Calculations on O2 adsorbed on Ru(0001) precovered with 5.9 O per nm² (1.02 nm² cell) with rev-vdW-DF2 yield a shortest interfacial O–Ru bond, adsorbate O to surface Ru of 1.97 Å and a d(O–O) in the adsorbate of 1.46 Å. Calculations on adsorbed H2O on clean RuAl(110) (intact molecule, surface coverage 1.00 nm^-2) with rev-vdW-DF2 yield a closest bonding distance of adsorbate O to surface Ru of 2.33 Å. With r²SCAN+rVV10, we obtain for MeSO3H adsorbed on bare RuO2(110) (coverage 0.85 per nm², reacted: split into CH3SO3 (on Ru) and H (on O), 1 O-H bond opened) (remark: the slab's magnetism is unchecked; the slab's magnetism is probably much exaggerated) a closest bonding distance of adsorbate O to surface Ru of 2.08 Å, a closest bonding distance of adsorbate H to surface O of 0.97 Å and a length of the shortest O-H···O H-bond, measured from the surface H atom to the acceptor of 2.06 Å.